crystal & symmetry & case & functional & remark & result \\
\hline
Sc$_6$Ru$_5$Ge & Immm & (001)-oriented surface, 13.5 Å thick layer & r2SCAN & - & mean nearest-neighbor separation 2.732 Å; film thickness (nucleus to nucleus) 11.45 Å; shortest interatomic distance d$_{min}$ 2.667 Å \\
NbMoCo$_4$ & P-6m2 & Zn-for-Co substitution (ZnCo) (site 2 of 3), 1 of 24 replaced & r2SCAN & - & lattice parameter a 4.760 Å; cell length c 7.752 Å; average nearest-neighbor distance at the 6-coordinate dopant site 2.418 Å; relative change in volume per atom 5.300 % \\
MnFe$_5$Co$_6$ & Immm & neutral interstitial B (B$_{\mathrm{i}}$), relative to the pure elements, supercell of 24 atoms & PBEsol & - & formation energy E$_f$ 1.27 eV \\
Pt$_2$ZnGe$_2$ & P-3m1 & - & r2SCAN & - & lattice parameter a 4.329 Å; cell length c 5.173 Å; crystallographic density D$_x$ 11.88 g/cm^3; mean nearest-neighbor separation 2.550 Å; shortest interatomic distance d$_{min}$ 2.519 Å \\
LaNiSi$_2$ & R-3m & (11-20)-oriented surface, 3.9 Å thick layer & r2SCAN & - & electronic density of states near the Fermi level (within about 0.2 eV) 0.873 states/eV per atom \\
CoNi2 & - & (001) film, about 10 Å thick, with Pt for the outermost Ni & r2SCAN & - & electronic density of states near the Fermi level (within about 0.2 eV) 0.911 states/eV per atom; spin polarisation of the electronic states near the Fermi level -64.27 %; highest spin moment of any atom 2.149 μ_B \\
LaCo$_2$BP & I4mm & neutral antisite P on the B sublattice (PB), relative to the pure elements, supercell of 25 atoms & r2SCAN & - & formation energy E$_f$ -1.13 eV \\
TiRh$_8$ & - & (110) thin film, around 11 Å thick, {100} surface in the parent cubic setting, substitutional Ru on the outermost Rh sites & BLYP & - & electronic density of states near the Fermi level (within about 0.2 eV) 1.379 states/eV per atom \\
RuB2 & Pmmn & Zn substituting for Ru, 1 in 8 & r²SCAN+D3(BJ) & - & electronic density of states near the Fermi level (within about 0.4 eV) 0.242 states/eV per atom \\
Ta$_2$RuPt & I4/mmm & (100)-oriented surface, 8.1 Å thick layer & HISS+SOC & - & theoretical electronic band gap 0.00 eV \\
Ca2Pt3CuGa4 & P-4m2 & Ag substituting for Cu, 1 in 4 & r²SCAN+D3(BJ)-ATM & - & substitutional energy 0.06 eV \\
RbCaCl$_3$ & R3c & - & r2SCAN & - & lattice parameter a 7.602 Å; cell length c 18.20 Å \\
In$_2$Al$_5$Sb$_7$ & I-4m2 & Sn-for-Al substitution (SnAl) (site 3 of 3), 1 of 10 replaced & r2SCAN & - & lattice parameter a 4.468 Å; cell length c 44.34 Å; average nearest-neighbor distance at the 4-coordinate dopant site 2.898 Å; relative change in volume per atom 1.978 % \\
Rb$_2$BaSn$_2$Se$_4$ & C2/m & (010)-oriented surface, 8.5 Å thick layer & HSE06 & - & theoretical electronic band gap 1.92 eV \\
Zr$_2$NiSi$_3$ & Fmmm & neutral Zr vacancy (VZr) (next to 2 Ni and 10 Si), relative to the pure elements, supercell of 24 atoms & BLYP & doubtful: it includes the strain energy of another functional's geometry & formation energy E$_f$ 2.53 eV \\
Nb$_2$V$_2$B$_3$ & C2/m & - & r2SCAN & - & formation enthalpy -0.44 eV/atom \\
ReTe2 & - & neutral Te vacancy (site 3 of 4) in a sheet, 36-atom cell, Te-rich & PET-OMat-S (machine-learned potential) & - & formation energy E$_f$ 2.13 eV \\
cuprite (Cu$_2$O) & - & (311)-oriented surface, 3.8 Å thick layer & vdW-DF2 & doubtful: it includes the strain energy of another functional's geometry & γ$_{surf}$ 1.01 J m-2 \\
MgMn$_2$O$_8$ & P-3m1 & nanosheet, 1 layer thick & r²SCAN+rVV10 & - & hole conductivity effective mass (directional harmonic mean) 2.007 m_e \\
Mg$_4$Au$_2$In & R-3m & (10-11)-oriented surface, 11.9 Å thick layer & rev-vdW-DF2 & - & electronic density of states near the Fermi level (within about 0.2 eV) 0.435 states/eV per atom \\
ordered W$_{0.5}$Mo$_{0.5}$ & - & (100) thin film, thickness: approx. 8 Å & HSE06 & - & workfunction 3.96 eV \\
Ra2TeH2 & - & (101) film, about 8 Å thick (on the ordered crystal's own axes), with Cl for the outermost H & r2SCAN & - & ionisation energy 3.58 eV \\
Y$_2$RhAl$_4$Ge$_2$ & I4/mmm & (100)-oriented surface, 4.2 Å thick layer & HSE06 & doubtful: it includes the strain energy of another functional's geometry & γ$_{surf}$ 1.43 J m-2 \\
Li$_2$SiO$_3$ & Cmc2$_1$ & (110)-oriented surface, 9.3 Å thick layer & PBE0@PBE & - & theoretical min. direct gap 6.590 eV \\
Ta$_4$W$_3$Ru & Pmmm & neutral interstitial N (N$_{\mathrm{i}}$), 32-atom supercell & MVS & - & electronic density of states near the Fermi level (within about 0.4 eV) 0.453 states/eV per atom \\
Rb$_2$SiH$_5$F & I4mm & neutral Rb vacancy (VRb), 36-atom supercell & r2SCAN & - & theoretical widest gap in the density of states around E$_F$ 3.322 eV; theoretical highest occupied to lowest unoccupied eigenvalue gap 0.000 eV \\
InGa$_3$As$_2$Sb$_2$ & C2 & Al-for-Ga substitution (AlGa) (site 2 of 2), 1 of 12 replaced & PBEsol & - & substitutional energy -0.12 eV \\
Pd2AgZn & P4/mmm & neutral Ag vacancy, 32-atom cell & PBEsol & - & electronic density of states near the Fermi level (within about 0.4 eV) 0.270 states/eV per atom \\
Sb$_3$AsS$_6$ & - & Se-for-S substitution (SeS) (site 4 of 6) in a sheet, 1 of 18 replaced & r2SCAN & doubtful: it relaxed to a cell whose proportions differ from the given one's by over 8% & conduction band minimum below the vacuum level 4.32 eV \\
In7P2As2Sb3 & P1 & neutral In vacancy (site 1 of 7), 28-atom cell, from the pure elements & PBEsol & - & formation energy E$_f$ 2.83 eV \\
Ti$_6$Rh$_7$Al$_{16}$ & Fm-3m & Co-for-Rh substitution (CoRh) (site 1 of 2), 1 of 7 replaced & PBEsol & - & electronic density of states near the Fermi level (within about 0.4 eV) 0.590 states/eV per atom \\
La$_6$SnP$_2$Se$_3$ & P-1 & - & HSE06 & - & electronic density of states near the Fermi level (within about 0.4 eV) 0.296 states/eV per atom \\